According to r2SCAN, the DyFeCo₃Ga(001) surface (#10) has an Ead of O using r²SCAN of -2.16 eV, an Ead of N using r²SCAN of -0.94 eV and a r2SCAN adsorption energy of N relative to that of O of 1.219 eV. At the r2SCAN level, Sr₃Pd₄Sb₄ (#71) shows a formation enthalpy of -0.89 eV/atom.